FeTaO4 [P-421m]; r²SCAN+rVV10; spin polarisation of a current along its best direction: 0.0 %; largest altermagnetic splitting: 0.00 eV; mean altermagnetic splitting: 0.000 eV; lead of the best altermagnetic order over the best other: -2.1 meV per magnetic atom
KCoTaCl$_{7}$ [P4$_{2}$/mmc, no. 131]; r²SCAN+rVV10; spin polarisation of a current along its best direction: 0.0 %; largest altermagnetic splitting: 0.00 eV; mean altermagnetic splitting: 0.000 eV; lead of the best altermagnetic order over the best other: 0.0 meV per magnetic atom